Crystal	Case	Method	Remark	Result
ZrO₂(1̄11) (monoclinic, hydroxylated, bridging OH at 4.5 nm⁻²)	surface O atom (bonded to H and Zr, and to Si of the adsorbate; donating an H bond to I; 0.7 Å above the adsorbate-free surface's top heavy atom) beside reacted SiH2I2 (split into SiH2 (on O and Zr), I (on Zr) and I (with no bond to the surface)), adsorbed at a surface density of 0.75 × 10¹⁴ per cm²	r²SCAN on r²SCAN+rVV10 geometries	other products may be lower	ground-state partial charge on O from Bader analysis -1.48 e; O Bader charge (core-hole state, incl. hole charge) -0.91 e
α-quartz SiO₂	B interstitial (Bᵢ), q = +3	r2SCAN	-	q_Bader(O) for one atom 3.5 Å from the defect center -1.60 e